DFT (r2SCAN) predicts that full-Heusler CrGeRu$_{2}$ has a calculated band gap of 0.13 eV.
DFT (r2SCAN) gives rhombohedral BBr$_{2}$O$_{3}$RbZn$_{2}$ (space group R32) a largest linear electro-optic coefficient of 0.49 pm/V, a largest product of the cubed refractive index and the Pockels coefficient of 1.93 pm/V and a largest electro-optic n³r normalised to the permittivity along the field of 0.44 pm/V.